First-principles data

When a TlMg3Zn8Te12(1-10) slab (space group P1) is calculated with r2SCAN, the specific surface energy is 0.3 J/m².